formula, space group, method, calculated band gap [eV]
Ni2ZrP2, "P-3m1, #164", LDA, 0.00